Relaxed structures from a DFT study of Cd on C's site in C (Fd-3m)

They can include metastable forms and reference structures, such as a clean host or a free molecule. Learned potentials proposed many of the starting structures, and made any amorphous part.

A periodic cell (C215Cd, charge -2), relaxed in HSE06:
216
Lattice="0 0 10.6793 0 -10.6793 0 10.6793 0 0" pbc="T T T"
C 0.446 -10.236 0.446
C 4.004 -10.24 0.441
C 7.569 -10.239 0.438
C 2.22 -8.455 0.441
C 5.787 -8.457 0.441
C 9.355 -8.454 0.434
C 0.434 -6.675 0.434
C 4.002 -6.672 0.441
C 7.57 -6.674 0.441
C 2.221 -4.89 0.438
C 5.785 -4.89 0.441
C 9.344 -4.894 0.446
C 0.444 -3.114 0.444
C 4.005 -3.104 0.434
C 7.566 -3.116 0.446
C 2.224 -1.334 0.446
C 5.784 -1.346 0.434
C 9.345 -1.336 0.444
C 6.683 -9.353 1.318
C 3.116 -9.343 1.334
C 10.237 -9.347 1.331
C 1.311 -7.561 1.311
C 4.895 -7.565 1.331
C 8.479 -7.568 1.311
C 3.107 -5.776 1.318
C 6.673 -5.786 1.334
C 10.232 -5.782 1.331
C 1.333 -4.003 1.333
C 4.891 -3.981 1.311
C 8.454 -4.006 1.336
C 3.112 -2.223 1.331
C 6.677 -2.227 1.331
C 10.234 -2.225 1.334
C 4.899 -0.469 1.311
C 1.336 -0.444 1.336
C 8.457 -0.447 1.333
C 5.78 -10.278 2.181
C 2.227 -10.233 2.227
C 9.351 -10.239 2.22
C 0.441 -8.455 2.22
C 4.007 -8.452 2.218
C 7.608 -8.45 2.181
C 2.181 -6.679 2.181
C 5.783 -6.677 2.218
C 9.348 -6.674 2.22
C 0.438 -4.89 2.22
C 4.009 -4.851 2.181
C 7.563 -4.897 2.227
C 2.221 -3.108 2.22
C 5.785 -3.111 2.22
C 9.344 -3.116 2.224
C 0.446 -1.334 2.224
C 4.004 -1.339 2.22
C 7.569 -1.342 2.22
C 4.929 -9.392 3.067
C 8.471 -9.353 3.107
C 1.334 -9.343 3.116
C 6.722 -7.599 3.067
C 10.234 -7.565 3.113
C 3.067 -7.53 3.067
C 1.318 -5.777 3.106
C 8.456 -5.786 3.116
C 4.86 -5.737 3.067
C 3.107 -3.988 3.106
C 6.673 -4.004 3.116
C 10.232 -4.001 3.112
C 1.332 -2.223 3.112
C 4.895 -2.225 3.113
C 8.458 -2.227 3.112
C 6.683 -0.462 3.107
C 3.116 -0.446 3.116
C 10.237 -0.448 3.112
C 5.998 -8.667 3.792
C 3.792 -6.462 3.792
C 7.608 -10.278 4.009
C 0.441 -10.24 4.004
C 4.007 -10.241 4.007
C 2.218 -8.452 4.007
C 9.349 -8.457 4.002
C 0.441 -6.672 4.002
C 7.571 -6.677 4.007
C 2.181 -4.851 4.009
C 5.783 -4.888 4.007
C 9.348 -4.89 4.004
C 0.434 -3.104 4.005
C 4.002 -3.111 4.002
C 7.57 -3.111 4.004
C 2.22 -1.339 4.004
C 5.787 -1.339 4.002
C 9.355 -1.346 4.005
C 3.067 -9.392 4.929
C 6.722 -9.392 4.86
C 10.234 -9.347 4.895
C 1.331 -7.565 4.895
Cd 4.895 -7.564 4.895
C 8.458 -7.565 4.895
C 10.234 -5.783 4.895
C 3.068 -5.737 4.86
C 6.722 -5.737 4.929
C 1.311 -3.981 4.891
C 4.895 -4.001 4.895
C 8.479 -3.981 4.898
C 3.113 -2.225 4.895
C 6.677 -2.225 4.895
C 10.234 -2.225 4.895
C 1.311 -0.469 4.898
C 8.479 -0.469 4.891
C 4.895 -0.449 4.895
C 2.181 -10.278 5.78
C 5.783 -10.241 5.782
C 9.348 -10.24 5.785
C 0.441 -8.457 5.787
C 7.571 -8.452 5.782
C 2.218 -6.677 5.782
C 9.349 -6.672 5.787
C 0.441 -4.89 5.785
C 4.007 -4.888 5.782
C 7.608 -4.851 5.78
C 2.22 -3.111 5.785
C 5.787 -3.111 5.787
C 9.355 -3.104 5.784
C 0.434 -1.346 5.784
C 4.002 -1.339 5.787
C 7.57 -1.339 5.785
C 3.792 -8.668 5.998
C 5.998 -6.462 5.998
C 1.318 -9.353 6.683
C 4.86 -9.392 6.722
C 8.456 -9.343 6.673
C 3.068 -7.599 6.722
C 10.234 -7.565 6.677
C 6.722 -7.53 6.722
C 1.334 -5.786 6.673
C 8.472 -5.776 6.683
C 4.929 -5.737 6.722
C 3.116 -4.004 6.673
C 6.683 -3.988 6.683
C 10.237 -4.001 6.677
C 1.332 -2.227 6.677
C 4.895 -2.225 6.677
C 8.458 -2.223 6.677
C 3.107 -0.462 6.683
C 6.673 -0.446 6.673
C 10.232 -0.448 6.677
C 4.009 -10.278 7.608
C 0.438 -10.239 7.569
C 7.563 -10.233 7.563
C 2.181 -8.45 7.608
C 5.783 -8.452 7.571
C 9.348 -8.455 7.57
C 0.441 -6.674 7.57
C 4.007 -6.677 7.571
C 7.608 -6.679 7.608
C 2.227 -4.897 7.563
C 5.78 -4.851 7.608
C 9.352 -4.89 7.569
C 0.446 -3.116 7.566
C 4.004 -3.111 7.57
C 7.569 -3.108 7.569
C 2.221 -1.342 7.569
C 5.785 -1.339 7.57
C 9.344 -1.334 7.566
C 3.107 -9.353 8.471
C 6.673 -9.343 8.455
C 10.232 -9.347 8.458
C 1.311 -7.568 8.479
C 4.895 -7.565 8.458
C 8.479 -7.561 8.479
C 3.116 -5.786 8.455
C 6.683 -5.777 8.471
C 10.237 -5.782 8.458
C 1.336 -4.006 8.454
C 4.899 -3.981 8.479
C 8.457 -4.003 8.457
C 3.112 -2.227 8.458
C 6.677 -2.223 8.458
C 10.234 -2.225 8.455
C 4.891 -0.469 8.479
C 1.333 -0.447 8.457
C 8.454 -0.444 8.454
C 5.785 -10.24 9.348
C 9.344 -10.236 9.343
C 4.002 -8.457 9.349
C 7.57 -8.455 9.348
C 2.22 -6.674 9.348
C 5.787 -6.672 9.349
C 0.446 -4.894 9.343
C 4.004 -4.89 9.348
C 2.224 -3.116 9.343
C 9.345 -3.114 9.345
C 0.444 -1.336 9.345
C 7.566 -1.334 9.343
C 2.221 -10.239 9.351
C 0.434 -8.454 9.355
C 9.355 -6.675 9.355
C 7.569 -4.89 9.351
C 5.784 -3.104 9.355
C 4.005 -1.346 9.355
C 1.332 -9.347 10.237
C 4.895 -9.347 10.234
C 8.458 -9.347 10.232
C 3.113 -7.565 10.234
C 6.677 -7.565 10.234
C 10.234 -7.565 10.234
C 1.332 -5.782 10.232
C 4.895 -5.783 10.234
C 8.458 -5.782 10.237
C 3.112 -4.001 10.232
C 6.677 -4.001 10.237
C 10.234 -4.004 10.234
C 1.334 -2.225 10.234
C 4.895 -2.225 10.234
C 8.455 -2.225 10.234
C 3.112 -0.448 10.237
C 6.677 -0.448 10.232
C 10.234 -0.446 10.234

A periodic cell (C215Cd, charge -1, net moment 1 μB), relaxed in HSE06:
216
Lattice="0 0 10.6793 0 -10.6793 0 10.6793 0 0" pbc="T T T"
C 0.441 -10.233 0.449
C 4.007 -10.239 0.448
C 7.564 -10.235 0.446
C 5.787 -8.459 0.447
C 9.345 -8.454 0.446
C 0.445 -6.675 0.449
C 7.566 -6.678 0.449
C 2.222 -4.897 0.449
C 4.001 -3.118 0.443
C 7.559 -3.113 0.448
C 5.782 -1.337 0.443
C 9.34 -1.332 0.447
C 2.228 -8.481 0.471
C 4.012 -6.687 0.462
C 5.805 -4.9 0.465
C 9.317 -4.891 0.471
C 0.433 -3.107 0.462
C 2.22 -1.315 0.465
C 3.115 -9.357 1.346
C 6.676 -9.346 1.336
C 10.233 -9.343 1.336
C 1.334 -7.571 1.34
C 4.9 -7.571 1.342
C 8.455 -7.566 1.336
C 3.117 -5.788 1.339
C 6.684 -5.786 1.345
C 10.228 -5.785 1.34
C 1.331 -4.003 1.339
C 4.898 -4.006 1.336
C 8.442 -4.005 1.346
C 3.114 -2.221 1.336
C 6.672 -2.224 1.333
C 10.228 -2.22 1.342
C 1.334 -0.435 1.345
C 4.895 -0.447 1.333
C 8.453 -0.444 1.336
C 2.225 -10.233 2.226
C 5.786 -10.235 2.224
C 9.343 -10.234 2.225
C 0.443 -8.457 2.225
C 4.008 -8.459 2.227
C 7.565 -8.456 2.225
C 2.225 -6.677 2.225
C 5.789 -6.678 2.227
C 9.342 -6.677 2.225
C 0.442 -4.894 2.225
C 4.007 -4.896 2.223
C 7.566 -4.894 2.226
C 2.224 -3.112 2.223
C 5.788 -3.113 2.22
C 9.34 -3.111 2.227
C 0.441 -1.331 2.227
C 4.007 -1.332 2.22
C 7.564 -1.334 2.224
C 1.335 -9.351 3.108
C 4.897 -9.344 3.115
C 8.454 -9.345 3.114
C 3.117 -7.569 3.111
C 6.675 -7.566 3.116
C 10.231 -7.568 3.11
C 1.334 -5.786 3.11
C 4.902 -5.785 3.109
C 8.448 -5.785 3.108
C 3.118 -4.001 3.107
C 6.686 -4.005 3.102
C 10.23 -4.003 3.111
C 1.334 -2.218 3.109
C 4.899 -2.22 3.104
C 8.455 -2.223 3.115
C 3.115 -0.434 3.102
C 6.676 -0.444 3.113
C 10.233 -0.444 3.116
C 0.443 -10.234 4.002
C 4.008 -10.232 4
C 7.565 -10.234 4.003
C 2.225 -8.471 3.988
C 5.786 -8.454 4.005
C 9.343 -8.456 4.003
C 0.439 -6.68 3.991
C 4.007 -6.675 4.001
C 7.565 -6.677 4.002
C 2.227 -4.893 3.997
C 5.811 -4.891 3.978
C 9.328 -4.894 3.988
C 0.445 -3.113 4.001
C 4.015 -3.105 3.983
C 7.567 -3.111 4
C 2.228 -1.309 3.978
C 5.787 -1.332 4
C 9.345 -1.334 4.005
C 4.943 -4.008 4.844
C 3.112 -2.177 4.844
C 3.117 -9.348 4.89
C 6.675 -9.343 4.893
C 10.231 -9.349 4.891
C 1.336 -7.6 4.86
C 4.896 -7.564 4.895
C 8.45 -7.568 4.891
C 3.121 -5.778 4.882
C 6.68 -5.785 4.889
C 10.199 -5.783 4.86
C 1.342 -3.999 4.882
C 8.451 -4.003 4.89
C 6.682 -2.22 4.889
C 10.235 -2.224 4.895
C 1.334 -0.44 4.889
C 4.9 -0.438 4.889
C 8.455 -0.444 4.893
C 2.214 -6.711 5.748
C 0.409 -4.906 5.748
C 4.06 -4.862 5.725
C 2.258 -3.06 5.725
C 2.225 -10.234 5.782
C 5.789 -10.233 5.781
C 9.342 -10.234 5.782
C 0.439 -8.468 5.779
C 4.007 -8.458 5.785
C 7.565 -8.457 5.782
C 5.788 -6.675 5.784
C 9.331 -6.68 5.779
C 7.565 -4.894 5.782
C 5.802 -3.108 5.773
C 9.341 -3.113 5.785
C 0.445 -1.331 5.785
C 4.012 -1.318 5.773
C 7.566 -1.331 5.781
C 3.318 -3.802 6.437
C 1.13 -5.99 6.469
C 4.902 -9.35 6.674
C 8.448 -9.351 6.675
C 1.334 -9.349 6.674
C 3.121 -7.577 6.681
C 6.68 -7.571 6.674
C 10.199 -7.6 6.676
C 4.904 -5.785 6.674
C 8.45 -5.786 6.674
C 6.678 -4.003 6.671
C 10.222 -3.999 6.681
C 1.335 -2.215 6.674
C 4.933 -2.186 6.672
C 8.449 -2.218 6.674
C 3.117 -0.441 6.671
C 6.684 -0.435 6.674
C 10.228 -0.44 6.674
C 4.046 -3.074 7.526
C 0.442 -10.234 7.565
C 4.007 -10.237 7.564
C 7.566 -10.233 7.565
C 2.227 -8.462 7.566
C 5.811 -8.481 7.568
C 9.328 -8.471 7.565
C 0.409 -6.711 7.553
C 4.06 -6.735 7.597
C 7.565 -6.677 7.565
Cd 2.249 -4.871 7.588
C 5.789 -4.897 7.562
C 9.337 -4.893 7.566
C 0.385 -3.06 7.597
C 7.562 -3.112 7.564
C 2.222 -1.331 7.562
C 5.805 -1.315 7.559
C 9.317 -1.309 7.568
C 4.899 -4.012 8.448
C 3.108 -2.221 8.448
C 3.118 -9.352 8.458
C 6.686 -9.357 8.454
C 10.23 -9.348 8.457
C 1.342 -7.577 8.46
C 4.943 -7.615 8.452
C 8.451 -7.569 8.457
C 6.678 -5.788 8.457
C 10.222 -5.778 8.46
C 8.447 -4.001 8.458
C 6.675 -2.221 8.453
C 10.184 -2.177 8.452
C 1.331 -0.441 8.457
C 4.898 -0.444 8.453
C 8.442 -0.434 8.454
C 3.318 -6.022 8.657
C 1.097 -3.802 8.657
C 2.224 -10.237 9.347
C 5.788 -10.239 9.347
C 9.34 -10.232 9.348
C 0.445 -8.458 9.346
C 7.567 -8.459 9.348
C 9.341 -6.675 9.346
C 7.562 -4.896 9.347
C 5.782 -3.118 9.341
C 4.001 -1.337 9.341
C 7.559 -1.332 9.347
C 4.015 -8.476 9.354
C 2.258 -6.735 9.399
C 5.802 -6.687 9.352
C 0.385 -4.862 9.399
C 4.046 -4.933 9.386
C 2.187 -3.074 9.386
C 9.323 -3.105 9.354
C 0.433 -1.318 9.352
C 1.334 -9.35 10.241
C 4.899 -9.355 10.239
C 8.455 -9.344 10.237
C 6.682 -7.571 10.239
C 10.235 -7.564 10.235
C 1.335 -5.785 10.244
C 8.449 -5.785 10.241
C 3.108 -4.012 10.238
C 6.675 -4.006 10.238
C 4.891 -2.229 10.23
C 8.444 -2.22 10.239
C 3.114 -0.444 10.238
C 6.672 -0.447 10.235
C 10.228 -0.438 10.239
C 3.112 -7.615 10.282
C 4.933 -5.787 10.273
C 10.184 -4.008 10.283
C 1.332 -2.186 10.273

A periodic cell (C215Cd, net moment 2 μB), relaxed in HSE06:
216
Lattice="0 0 10.6793 0 -10.6793 0 10.6793 0 0" pbc="T T T"
C 0.442 -10.236 0.443
C 4.005 -10.236 0.442
C 7.569 -10.234 0.441
C 2.219 -8.473 0.435
C 5.788 -8.462 0.441
C 9.344 -8.459 0.441
C 0.431 -6.682 0.437
C 3.991 -6.73 0.39
C 7.572 -6.678 0.441
C 2.19 -4.913 0.405
C 5.84 -4.881 0.389
C 9.346 -4.895 0.442
C 0.443 -3.114 0.447
C 4.023 -3.079 0.405
C 7.583 -3.109 0.435
C 2.224 -1.333 0.447
C 5.792 -1.321 0.437
C 9.346 -1.332 0.443
C 2.926 -6.009 1.111
C 5.119 -3.816 1.111
C 3.113 -9.351 1.332
C 6.681 -9.351 1.333
C 10.227 -9.352 1.334
C 1.3 -7.602 1.331
C 4.898 -7.583 1.332
C 8.461 -7.571 1.333
C 6.693 -5.788 1.332
C 10.232 -5.786 1.333
C 1.325 -4.001 1.345
C 8.461 -4.003 1.332
C 3.111 -2.215 1.345
C 6.712 -2.19 1.331
C 10.23 -2.218 1.336
C 1.329 -0.44 1.336
C 4.896 -0.442 1.333
C 8.462 -0.438 1.334
C 2.222 -10.234 2.226
C 5.788 -10.236 2.224
C 9.343 -10.233 2.226
C 0.428 -8.471 2.224
C 4.007 -8.464 2.223
C 7.588 -8.478 2.225
C 2.19 -6.715 2.206
C 5.839 -6.729 2.238
C 9.346 -6.678 2.224
C 0.439 -4.893 2.227
Cd 3.981 -4.871 2.248
C 7.574 -4.897 2.223
C 5.825 -3.08 2.206
C 9.344 -3.112 2.226
C 0.418 -1.308 2.23
C 4.003 -1.329 2.227
C 7.581 -1.318 2.224
C 2.164 -3.054 2.265
C 4.898 -9.351 3.117
C 8.464 -9.354 3.115
C 1.331 -9.346 3.116
C 3.119 -7.577 3.111
C 6.721 -7.611 3.114
C 10.232 -7.568 3.116
C 1.325 -5.775 3.119
C 8.461 -5.788 3.117
C 6.687 -4.008 3.111
C 10.228 -4 3.12
C 1.284 -2.174 3.118
C 4.885 -2.215 3.119
C 8.456 -2.22 3.116
C 3.11 -0.439 3.12
C 6.678 -0.443 3.116
C 10.221 -0.432 3.116
C 5.118 -6.008 3.304
C 2.893 -3.783 3.338
C 0.44 -10.229 4.009
C 4.004 -10.234 4.008
C 7.567 -10.237 4.007
C 2.224 -8.456 4.005
C 5.795 -8.473 4.011
C 9.347 -8.457 4.007
C 0.443 -6.673 4.005
C 4.023 -6.715 4.04
C 7.583 -6.685 4.011
C 5.825 -4.913 4.04
C 9.344 -4.894 4.008
C 0.423 -3.102 4.017
C 7.566 -3.114 4.005
C 2.212 -1.313 4.017
C 5.783 -1.333 4.005
C 9.339 -1.33 4.009
C 2.164 -4.854 4.066
C 3.964 -3.054 4.066
C 6.68 -9.352 4.899
C 3.114 -9.346 4.899
C 10.234 -9.342 4.897
C 1.336 -7.562 4.894
C 4.899 -7.602 4.93
C 8.462 -7.57 4.899
C 3.111 -5.775 4.905
C 6.712 -5.789 4.93
C 10.23 -5.783 4.901
C 1.284 -4.002 4.946
C 4.885 -4.001 4.905
C 8.456 -4.004 4.899
C 3.112 -2.174 4.946
C 6.672 -2.226 4.894
C 10.223 -2.218 4.902
C 1.328 -0.434 4.902
C 4.893 -0.44 4.901
C 8.452 -0.445 4.897
C 2.221 -10.229 5.79
C 5.787 -10.236 5.788
C 9.344 -10.234 5.786
C 0.445 -8.453 5.785
C 4.006 -8.471 5.801
C 7.568 -8.458 5.786
C 2.224 -6.673 5.787
C 5.792 -6.682 5.799
C 9.346 -6.677 5.788
C 0.418 -4.889 5.812
C 4.003 -4.892 5.791
C 7.581 -4.896 5.801
C 2.212 -3.102 5.807
C 5.783 -3.114 5.787
C 9.339 -3.111 5.79
C 0.44 -1.33 5.789
C 3.999 -1.308 5.812
C 7.563 -1.335 5.785
C 4.896 -9.352 6.682
C 1.333 -9.342 6.675
C 8.456 -9.346 6.675
C 3.114 -7.568 6.677
C 6.68 -7.57 6.68
C 10.235 -7.565 6.674
C 1.328 -5.783 6.679
C 4.896 -5.786 6.677
C 8.462 -5.785 6.682
C 3.11 -4 6.681
C 6.678 -4.004 6.677
C 10.221 -4.004 6.688
C 1.328 -2.218 6.686
C 4.893 -2.218 6.679
C 8.452 -2.223 6.675
C 3.114 -0.432 6.688
C 6.675 -0.445 6.674
C 10.232 -0.443 6.677
C 0.443 -10.234 7.565
C 4.004 -10.233 7.566
C 7.566 -10.235 7.564
C 2.222 -8.457 7.562
C 5.788 -8.459 7.564
C 9.345 -8.456 7.564
C 0.442 -6.677 7.563
C 4.005 -6.678 7.562
C 7.569 -6.678 7.564
C 2.222 -4.894 7.565
C 5.788 -4.895 7.562
C 9.343 -4.894 7.566
C 0.44 -3.111 7.57
C 4.004 -3.112 7.565
C 7.568 -3.112 7.562
C 2.221 -1.33 7.57
C 5.787 -1.332 7.563
C 9.344 -1.333 7.565
C 3.115 -9.354 8.445
C 1.33 -7.57 8.446
C 4.897 -7.571 8.448
C 3.113 -5.788 8.448
C 6.681 -5.787 8.448
C 10.227 -5.785 8.447
C 4.898 -4.003 8.448
C 8.464 -4.005 8.445
C 6.68 -2.22 8.446
C 4.896 -0.438 8.447
C 6.677 -9.345 8.454
C 10.233 -9.346 8.453
C 8.455 -7.567 8.454
C 1.33 -4.004 8.453
C 3.114 -2.22 8.453
C 10.234 -2.223 8.457
C 1.333 -0.445 8.457
C 8.456 -0.444 8.453
C 2.222 -10.237 9.341
C 5.788 -10.234 9.34
C 9.345 -10.235 9.343
C 0.443 -8.458 9.341
C 4.005 -8.478 9.321
C 7.566 -8.456 9.343
C 2.219 -6.685 9.326
C 5.788 -6.678 9.337
C 9.344 -6.678 9.34
C 0.428 -4.896 9.327
C 4.007 -4.897 9.335
C 7.588 -4.895 9.321
C 2.224 -3.114 9.343
C 5.795 -3.109 9.326
C 9.347 -3.112 9.341
C 0.445 -1.335 9.346
C 4.006 -1.318 9.327
C 7.568 -1.333 9.341
C 1.33 -9.352 10.229
C 4.897 -9.351 10.228
C 8.455 -9.345 10.232
C 3.116 -7.611 10.187
C 6.677 -7.567 10.232
C 10.229 -7.57 10.229
C 1.3 -5.789 10.197
C 4.898 -5.788 10.216
C 8.461 -5.787 10.228
C 3.119 -4.008 10.222
C 6.721 -4.006 10.187
C 10.232 -4.004 10.231
C 1.336 -2.226 10.237
C 4.899 -2.19 10.197
C 8.463 -2.22 10.229
C 3.114 -0.443 10.231
C 6.68 -0.44 10.229
C 10.235 -0.446 10.234

A periodic cell (C215Cd, charge +1, net moment 3 μB), relaxed in HSE06:
216
Lattice="0 0 10.6793 0 -10.6793 0 10.6793 0 0" pbc="T T T"
C 0.441 -10.237 0.442
C 4.005 -10.234 0.442
C 7.569 -10.232 0.442
C 2.215 -8.473 0.436
C 5.786 -8.458 0.443
C 9.342 -8.458 0.442
C 0.426 -6.684 0.436
C 3.988 -6.721 0.398
C 7.568 -6.676 0.443
C 2.178 -4.911 0.398
C 5.831 -4.878 0.398
C 9.344 -4.895 0.442
C 0.441 -3.113 0.443
C 4.021 -3.068 0.398
C 7.583 -3.105 0.436
C 2.223 -1.331 0.443
C 5.794 -1.316 0.436
C 9.347 -1.331 0.442
C 2.894 -6.006 1.114
C 5.116 -3.784 1.114
C 3.112 -9.351 1.332
C 10.225 -9.353 1.334
C 6.679 -9.348 1.334
C 1.293 -7.607 1.328
C 4.893 -7.58 1.337
C 8.458 -7.569 1.334
C 6.69 -5.783 1.337
C 10.228 -5.788 1.332
C 1.32 -4.007 1.337
C 8.461 -4.002 1.332
C 3.117 -2.21 1.337
C 6.717 -2.182 1.328
C 10.23 -2.22 1.334
C 1.33 -0.441 1.334
C 4.898 -0.439 1.332
C 8.463 -0.436 1.334
C 2.221 -10.234 2.225
C 5.788 -10.234 2.225
C 9.344 -10.234 2.225
C 0.425 -8.474 2.224
C 4.005 -8.464 2.225
C 7.584 -8.474 2.226
C 2.178 -6.721 2.208
C 5.831 -6.721 2.242
C 9.344 -6.678 2.225
C 0.435 -4.895 2.225
Cd 4.005 -4.895 2.225
C 7.574 -4.895 2.225
C 2.178 -3.068 2.242
C 5.831 -3.068 2.208
C 9.344 -3.111 2.225
C 0.425 -1.315 2.226
C 4.005 -1.325 2.225
C 7.584 -1.315 2.224
C 4.898 -9.351 3.118
C 8.463 -9.353 3.116
C 1.33 -9.348 3.116
C 3.117 -7.58 3.113
C 6.717 -7.607 3.121
C 10.23 -7.569 3.116
C 1.32 -5.783 3.113
C 8.461 -5.788 3.118
C 6.69 -4.007 3.113
C 10.228 -4.002 3.118
C 1.293 -2.182 3.121
C 4.893 -2.21 3.113
C 8.458 -2.22 3.116
C 3.112 -0.439 3.118
C 6.679 -0.441 3.116
C 10.225 -0.436 3.116
C 5.116 -6.006 3.336
C 2.894 -3.784 3.336
C 0.441 -10.232 4.008
C 4.005 -10.234 4.008
C 7.569 -10.237 4.008
C 2.223 -8.458 4.007
C 5.794 -8.473 4.014
C 9.347 -8.458 4.008
C 0.441 -6.676 4.007
C 7.583 -6.684 4.014
C 9.344 -4.895 4.008
C 0.426 -3.105 4.014
C 7.568 -3.113 4.007
C 2.215 -1.316 4.014
C 5.786 -1.331 4.007
C 9.342 -1.331 4.008
C 4.021 -6.721 4.052
C 2.178 -4.878 4.052
C 5.831 -4.911 4.052
C 3.988 -3.068 4.052
C 6.681 -9.353 4.901
C 3.114 -9.348 4.9
C 10.235 -9.344 4.897
C 1.335 -7.564 4.895
C 4.901 -7.607 4.937
C 8.463 -7.571 4.901
C 3.117 -5.783 4.91
C 6.717 -5.791 4.937
C 10.23 -5.785 4.9
C 1.293 -3.998 4.937
C 4.893 -4.007 4.91
C 8.458 -4.004 4.9
C 3.108 -2.182 4.937
C 6.674 -2.225 4.895
C 10.225 -2.218 4.901
C 1.329 -0.436 4.901
C 4.895 -0.441 4.9
C 8.454 -0.445 4.897
C 2.222 -10.232 5.789
C 5.788 -10.237 5.789
C 9.344 -10.234 5.786
C 0.444 -8.455 5.785
C 4.006 -8.474 5.805
C 7.568 -8.458 5.788
C 2.223 -6.676 5.789
C 5.794 -6.684 5.804
C 9.347 -6.678 5.789
C 0.425 -4.894 5.805
C 4.005 -4.895 5.795
C 7.584 -4.895 5.805
C 2.215 -3.105 5.804
C 5.786 -3.113 5.789
C 9.342 -3.111 5.789
C 0.441 -1.331 5.788
C 4.004 -1.315 5.805
C 7.565 -1.334 5.785
C 4.896 -9.353 6.683
C 1.333 -9.344 6.674
C 8.456 -9.346 6.676
C 3.114 -7.569 6.679
C 6.681 -7.571 6.683
C 10.235 -7.566 6.674
C 1.33 -5.785 6.679
C 4.898 -5.788 6.681
C 8.463 -5.786 6.683
C 3.112 -4.002 6.681
C 6.68 -4.004 6.679
C 10.225 -4.003 6.683
C 1.329 -2.218 6.683
C 4.895 -2.22 6.678
C 8.454 -2.223 6.674
C 3.113 -0.436 6.683
C 6.677 -0.445 6.674
C 10.233 -0.443 6.676
C 0.443 -10.234 7.565
C 4.005 -10.234 7.565
C 7.566 -10.234 7.565
C 2.222 -8.458 7.562
C 5.788 -8.458 7.567
C 9.344 -8.456 7.565
C 0.441 -6.678 7.562
C 4.005 -6.678 7.565
C 7.569 -6.678 7.567
C 2.221 -4.895 7.565
C 5.788 -4.895 7.565
C 9.344 -4.895 7.565
C 0.441 -3.111 7.567
C 4.005 -3.111 7.565
C 7.569 -3.111 7.562
C 2.222 -1.331 7.567
C 5.788 -1.331 7.562
C 9.344 -1.333 7.565
C 3.113 -9.353 8.446
C 1.329 -7.571 8.446
C 3.112 -5.788 8.448
C 10.225 -5.786 8.446
C 4.898 -4.002 8.448
C 8.463 -4.003 8.446
C 6.681 -2.218 8.446
C 4.896 -0.436 8.446
C 6.677 -9.344 8.455
C 10.233 -9.346 8.453
C 4.895 -7.569 8.451
C 8.454 -7.566 8.455
C 6.679 -5.785 8.451
C 1.33 -4.004 8.451
C 3.114 -2.22 8.451
C 10.235 -2.223 8.455
C 1.333 -0.445 8.455
C 8.456 -0.443 8.453
C 2.222 -10.237 9.34
C 5.788 -10.232 9.34
C 9.344 -10.234 9.343
C 0.441 -8.458 9.341
C 4.004 -8.474 9.325
C 7.565 -8.455 9.344
C 2.215 -6.684 9.326
C 5.786 -6.676 9.341
C 9.342 -6.678 9.34
C 0.425 -4.895 9.325
C 4.005 -4.895 9.335
C 7.584 -4.894 9.325
C 2.223 -3.113 9.341
C 5.794 -3.105 9.326
C 9.347 -3.111 9.34
C 0.444 -1.334 9.344
C 4.006 -1.315 9.325
C 7.568 -1.331 9.341
C 1.329 -9.353 10.228
C 4.895 -9.348 10.229
C 8.454 -9.344 10.232
C 3.108 -7.607 10.192
C 6.674 -7.564 10.235
C 10.225 -7.571 10.228
C 1.293 -5.791 10.192
C 4.893 -5.783 10.219
C 8.458 -5.785 10.229
C 3.117 -4.007 10.219
C 6.717 -3.998 10.192
C 10.23 -4.004 10.229
C 1.335 -2.225 10.235
C 4.901 -2.182 10.192
C 8.463 -2.218 10.228
C 3.114 -0.441 10.229
C 6.681 -0.436 10.228
C 10.235 -0.445 10.232
